| Compound | System | Theory | Remark | ¹⁷O quadrupolar coupling constant C_Q [MHz] |
|---|---|---|---|---|
| reduced-density amorphous InGaZnO4 (ρ = 5.53 g cm⁻³) | O atom (bonded to 1 In and 2 Ga; 2.81 Å from the defect) at interstitial H (charge +1; as a hydroxyl; nearest metals Ga at 2.4 Å, In at 2.7 Å, Ga at 2.8 Å, Zn at 2.9 Å and Ga at 2.9 Å) | LAK on r2SCAN geometries | such values missed their lab check; a learned potential made the glass | 3.58 |